DFT results

perovskite BaZrO3 ((001) film at +3% biaxial strain, space group Ima2, pseudocubic axes a ≤ b) was studied in PBEsol on r2SCAN+rVV10 geometries (remark: not checked against measurements; its symmetry isn't settled), where its mean Born effective charge of Ba along a equals 2.73 e, its mean Born effective charge of Ba along b equals 2.73 e, its mean Born effective charge of Ba along c equals 2.72 e, its mean Born effective charge of Zr along a equals 5.94 e, its mean Born effective charge of Zr along b equals 5.94 e and its mean Born effective charge of Zr along c equals 6.43 e.

perovskite BaSnO3 ((001) film at -1% biaxial strain, space group P4/mmm, pseudocubic axes a ≤ b) was studied in PBEsol on r2SCAN+rVV10 geometries (remark: not checked against measurements; functionals give different space groups), where its mean Born effective charge of Ba along a equals 2.78 e, its mean Born effective charge of Ba along b equals 2.78 e, its mean Born effective charge of Ba along c equals 2.78 e, its mean Born effective charge of Sn along a equals 4.41 e, its mean Born effective charge of Sn along b equals 4.41 e and its mean Born effective charge of Sn along c equals 4.45 e.

perovskite SrTiO3 with 1 Sr replaced by Ba in a supercell of 4 formula units (Pm phase, (110) thin film with 0% in-plane biaxial strain, axes a_pc ≤ b_pc) was studied in PBEsol on r2SCAN+rVV10 geometries (remark: not checked against measurements; for one orientation of the dopants), where its mean Born effective charge of Ba along a equals 2.76 e, its mean Born effective charge of Ba along b equals 2.76 e, its mean Born effective charge of Ba along c equals 2.74 e, its mean Born effective charge of Sr along a equals 2.57 e, its mean Born effective charge of Sr along b equals 2.57 e and its mean Born effective charge of Sr along c equals 2.57 e.

Within PBEsol on r2SCAN+rVV10 geometries, Ruddlesden-Popper Ba2HfO4 (stress-free, space group I4/mmm, the ideal Ruddlesden-Popper cell's axes a ≤ b) (remark: not checked against measurements) is found to have a mean Born effective charge of Ba along a of 2.57 e, a mean Born effective charge of Ba along b of 2.57 e, a mean Born effective charge of Ba along c of 2.98 e, a mean Born effective charge of Hf along a of 5.71 e, a mean Born effective charge of Hf along b of 5.71 e and a mean Born effective charge of Hf along c of 5.05 e.